{"formula": "trigonal Ti₃Hf₂N₄", "sg": "P3̄m1, No. 164", "xc": "r2SCAN", "shear modulus [GPa]": 143, "Young's modulus [GPa]": 358}
{"formula": "trigonal Al₄ZrC₄", "sg": "P3̄m1, No. 164", "xc": "r2SCAN", "shear modulus [GPa]": 137, "Young's modulus [GPa]": 329}
{"formula": "monoclinic Bi₂LaO₃N", "sg": "P2₁/m, No. 11", "xc": "r2SCAN+rVV10", "shear modulus [GPa]": 18, "Young's modulus [GPa]": 49}
{"formula": "Mg9In2O12", "sg": "C2/m", "xc": "r2SCAN", "shear modulus [GPa]": 108, "Young's modulus [GPa]": 262}